monoclinic Ca2HgO2Cl2 in C2/m by DFT (LDA) → directionally averaged hole effective mass (harmonic mean) 2.646 mₑ, Voigt–Reuss–Hill shear modulus 22.30 GPa, Hill-averaged Young's modulus 59.81 GPa, VRH Poisson's ratio 0.341, longitudinal acoustic velocity (polycrystalline average) 4.403 km/s
orthorhombic Ba2In2AgAuSe2Te4 in Amm2 by PET-OMAD-S (machine-learned potential) → lowest zone-centre optic mode frequency (negative when imaginary) -46.57 cm^-1
monoclinic Ag2ZnGeSeTe3 in Cm, on the lattice of Ag2CdGeSeTe3 by LAK (remark: doubtful: so small a gap may close between the k-points) → calculated bandgap 0.0 eV
InGaPSb in P3m1 by DFT-r2SCAN → lowest zone-centre optic mode frequency (negative when imaginary) 37.48 cm^-1
NiAuAg2 in R3m by MACE-MPA-0 (machine-learned potential) → volume 16 Å^3/atom
tetragonal Ru4RhAl5 in P4/mmm by DFT-PBEsol → volume 13 Å^3/atom
KNa2CuO2 in I4/mmm by DFT-r2SCAN → volume 16 Å^3/atom
tetragonal Ti5ZnAl4 in P4/mmm by DFT-HSE06 → N(E) within ~0.2 eV of EF 0.621 states/eV per atom
cubic NiZrF6 in Fm-3m, +1.5% biaxial strain in the (001) plane by PBEsol+DMFT → maximum PM-phase persistent d-shell moment 1.937 μ_B, largest unscreened (instantaneous) d-shell local moment 1.953 μ_B
orthorhombic FeAs2O in Pmc21, -3.6% uniaxial strain along [100], other dimensions held by HSE06+D3(BJ) → max. atomic spin moment ms 3.490 μ_B
tetragonal ZnIn2ZrN4 in I-4 by SevenNet-0+D3(BJ) (machine-learned potential) → lowest zone-centre optic mode frequency (negative when imaginary) 116.3 cm^-1
trigonal TiMo2Se6 in P3m1, -1% biaxial strain in the (0001) plane by HSE06+D3(BJ) → N(E) within ~0.2 eV of EF 0.088 states/eV per atom, strain energy 2.866 meV atom⁻¹, direction-averaged in-plane stress σip (positive for tension) -2.445 GPa
monoclinic LiLu2RuO6 in P21/c, -2.4% uniaxial strain along [010] by PET-OMat-S (machine-learned potential) → lowest zone-centre optic mode frequency (negative when imaginary) 52.40 cm^-1
tetragonal CsNaZnS2 in I-4m2 by DFT-r2SCAN (remark: doubtful) → directionally averaged hole effective mass (harmonic mean) 0.976 mₑ
orthorhombic Sc3GeSe2 in Immm by DFT-PBEsol → B0 86 GPa
tetragonal Nb5Fe in P4/mmm, +0.8% biaxial strain in the (001) plane by DFT-r2SCAN → N(E) within ~0.2 eV of EF 1.044 states/eV per atom, near-EF spin polarization 8.68 %, max. atomic spin moment ms 2.173 μ_B, strain energy 1.564 meV atom⁻¹, direction-averaged in-plane stress σip (positive for tension) 1.873 GPa